formula, space group, theory, result
Ti2Cu3Si, P63/mmc, r2SCAN, number of 3d electrons per titanium atom in filled states 3.0; occupied Ti 3d band centre relative to EF -1.63 eV; number of 3d electrons per copper atom in filled states 9.7; occupied Cu 3d band centre relative to EF -3.64 eV; number of 3p electrons per silicon atom in filled states 3.5; occupied Si 3p band centre relative to EF -3.91 eV
orthorhombic Zn6PdTi5, Immm, r2SCAN, number of 3d electrons per titanium atom in filled states 3.2; occupied Ti 3d band centre relative to EF -1.42 eV; number of 4d electrons per palladium atom in filled states 9.4; occupied Pd 4d band centre relative to EF -3.40 eV; number of 3d electrons per zinc atom in filled states 9.9; occupied Zn 3d band centre relative to EF -7.30 eV
Pt2Cu2Ge, R-3m, r2SCAN, number of 5d electrons per platinum atom in filled states 9.1; occupied Pt 5d band centre relative to EF -3.75 eV; number of 3d electrons per copper atom in filled states 9.8; occupied Cu 3d band centre relative to EF -2.87 eV; number of 4s electrons per germanium atom in filled states 1.5; occupied Ge 4s band centre relative to EF -9.73 eV
orthorhombic AmCu3SrRaO7, Pmm2, r²SCAN+U, number of 3d electrons per copper atom in filled states 9.2; occupied Cu 3d band centre relative to EF -4.32 eV; number of 6d electrons per americium atom in filled states 1.3; occupied Am 6d band centre relative to EF -4.49 eV; number of 5f electrons per americium atom in filled states 6.0; occupied Am 5f band centre relative to EF -1.22 eV